First-principles data

formula; system; method; remark; initial-state chemical shift of the Ga 1s binding energy from its mean in the defect-free film [eV]; Ga 1s binding energy shift in the initial-state approximation, relative to the same atom without the defect [eV]
amorphous gallium-zinc oxide (2:1 Ga:Zn); "Ga atom (bonded to 4 O; 3.98 Å from the defect) at an O vacancy (charge +2; the missing O was bonded to 2 Ga and 2 Zn; nearest metals Ga at 2.1 Å, Ga at 2.3 Å, Zn at 2.4 Å, Zn at 2.7 Å and Ga at 3.6 Å)"; DFT (r2SCAN); "not checked against measurements; a learned potential made the glass; without the cell's charged background, about 0.2 eV higher per unit of positive charge; with the core hole its sign may differ"; -0.02; -0.44
amorphous indium-gallium oxide (1:5 In:Ga); "Ga atom (bonded to 4 O; 3.57 Å from the defect) at interstitial H (charge -1; as a hydroxyl; nearest metals Ga at 2.4 Å, Ga at 2.5 Å, In at 2.6 Å, Ga at 3.0 Å and Ga at 3.1 Å)"; DFT (r2SCAN); "not checked against measurements; a learned potential made the glass; metals trap two of the electrons, and in HSE06 such forms are almost never as stable as charge +1; without the cell's charged background, about 0.2 eV higher per unit of positive charge; with the core hole its sign may differ"; 0.18; -0.21
In-Ga-Zn oxide (amorphous, 1:2:1 metal atomic ratio); "Ga atom (bonded to 5 O; 3.35 Å from the defect) at an O vacancy holding two H (charge 0; as two H on metals; the missing O was bonded to 2 In, 1 Ga and 1 Zn; nearest metals Zn at 2.1 Å, In at 2.2 Å, Ga at 2.3 Å, In at 2.4 Å and In at 3.3 Å)"; DFT (r2SCAN); "not checked against measurements; a learned potential made the glass; with the core hole its sign may differ"; -0.11; -0.16
amorphous In-Ga oxide (In:Ga = 1:2); "Ga atom (with a share of the trapped electrons; neighbours O at 1.86, 2.02 and 2.02 Å; nearest metal In at 2.64 Å; 4.79 Å from the defect) at interstitial H (charge -1; as a hydroxyl; nearest metals Ga at 2.4 Å, Ga at 2.5 Å, Ga at 2.8 Å, In at 2.9 Å and In at 3.2 Å)"; DFT (r2SCAN); "not checked against measurements; a learned potential made the glass; metals trap two of the electrons, and in HSE06 such forms are almost never as stable as charge +1; includes a lasting rearrangement of the glass; without the cell's charged background, about 0.2 eV higher per unit of positive charge; with the core hole its sign may differ"; 0.38; 0.06
In-Ga-Zn oxide (amorphous, 1:3:6 metal atomic ratio); "Ga atom (bonded to 4 O; 3.76 Å from the defect) at an O vacancy holding one H (charge -1; as H on metal; the missing O was bonded to 1 Ga and 3 Zn; nearest metals Zn at 1.5 Å, Ga at 1.7 Å, Zn at 2.0 Å, Zn at 2.3 Å and Ga at 3.5 Å)"; DFT (r2SCAN); "not checked against measurements; a learned potential made the glass; metals trap two of the electrons, and in HSE06 such forms are almost never as stable as charge +1; without the cell's charged background, about 0.2 eV higher per unit of positive charge; with the core hole its sign may differ"; 0.06; -0.21
amorphous gallium-zinc oxide (5:1 Ga:Zn); "Ga atom (bonded to 5 O; to 4 O without the defect; 2.63 Å from the defect) at interstitial H (charge +1; as a hydroxyl; nearest metals Ga at 2.4 Å, Zn at 2.6 Å, Ga at 2.6 Å, Zn at 3.1 Å and Ga at 3.1 Å)"; DFT (r2SCAN); "not checked against measurements; a learned potential made the glass; includes a lasting rearrangement of the glass; without the cell's charged background, about 0.2 eV higher per unit of positive charge; with the core hole its sign may differ"; -0.14; -0.21
amorphous gallium-zinc oxide (1:2 Ga:Zn); "Ga atom (bonded to 5 O and 1 H; to 5 O without the defect; 1.72 Å from the defect) at interstitial H (charge -1; as H on metal; nearest metals Zn at 1.7 Å, Ga at 1.7 Å, Zn at 2.7 Å, Zn at 3.0 Å and Zn at 3.1 Å)"; DFT (r2SCAN); "not checked against measurements; a learned potential made the glass; usually not the lowest form at this charge; without the cell's charged background, about 0.2 eV higher per unit of positive charge; with the core hole its sign may differ"; -0.03; 0.14
amorphous Ga₂O₃; "Ga atom (bonded to 5 O; 3.25 Å from the defect) at interstitial H (charge -1; as H on metal; nearest metals Ga at 1.6 Å, Ga at 2.5 Å, Ga at 3.0 Å, Ga at 3.2 Å and Ga at 3.3 Å)"; DFT (r2SCAN); "not checked against measurements; a learned potential made the glass; usually not the lowest form at this charge; includes a lasting rearrangement of the glass; without the cell's charged background, about 0.2 eV higher per unit of positive charge; with the core hole its sign may differ"; -0.23; -0.24